r²SCAN+rVV10 gives the reaction SiH2Cl2(g) → SiHCl2* + H* (dissociative adsorption) at the two atoms of one dimer (bare Si and bare Si) on otherwise Cl-covered Si(001)-2×1 (2.36 nm² cell) a Si-Si internuclear distance across the new bond in the optimized product structure of 2.35 Å and a d_H-Si (new bond, final state) of 1.49 Å.